Calculated properties

MgAl₂CGe (#156)
functional: WC
remark: doubtful: it includes the strain energy of another functional's geometry
ΔHf: 0.14 eV atom⁻¹